Task: estimate the HSE06 (partly with r²SCAN force constants) + T-matrix and Boltzmann transport result for a Mn interstitial in 3C-SiC (1 × 10^20 defects per cm^3, each with charge +2 and 5 unpaired electrons, no phonon scattering by free carriers) (remark: the same calculation in r2SCAN missed its lab check on dopants that give free carriers; the defect's scattering is probably a little low; leaves out scattering by the defect's spin or reorientation; may not be converged in the phonon mesh).
Answer: phonon thermal conductivity at room temperature with mean free paths limited to 20 nm by boundary scattering 27.7 W/(m·K), phonon thermal conductivity at room temperature with mean free paths limited to 100 nm by boundary scattering 57.1 W/(m·K) and phonon thermal conductivity at room temperature with mean free paths limited to 1000 nm by boundary scattering 100 W/(m·K)